According to r2SCAN+U, Li2RuWO6 [R3] has an incompressibility of 157 GPa.